DFT results

a rearranged form of bare monoclinic HfO2(001), after replacing 8.5 O per nm² by S (1.05 nm² cell) was studied in r²SCAN+rVV10 (remark: a rebuilt layer, which a real surface needn't reach; from a provisional projection), where its mean S-Hf ICOHP for added S bonded to 2 Hf equals -5.45 eV and its mean sulfur–hafnium bond order (ICOBI) for added sulfur bound to 2 Hf equals 1.02.